B2GP-PLYP-D3(BJ)//ωB97X-D3(BJ) run on the gas-phase dissociative electron attachment e⁻ + SiMe2(OEt)2 → SiMe(OEt)2 + CH3⁻ (remark: not checked against measurements) finished: thermochemical reaction threshold ΔE(0 K) = 4.02 eV
r2SCAN+rVV10 run on tetragonal (P42/nmc) HfO2 with Al on 6.25% of the cation sites, Si on 3.12% of the cation sites and compensating vacancies on 1.56% of the O sites, stress-free, one quasi-random Hf29Al2SiO63 cell (remark: this method missed its lab check; the tetragonal cell is distorted, and is tetragonal only on average) finished: tr(ε^S)/3 (static, relative) = 28.5, smallest eigenvalue of the static ε_r tensor at zero strain change = 18.4, intermediate principal clamped static permittivity ε^S = 30.9, largest principal static ε_r at constant strain = 36.3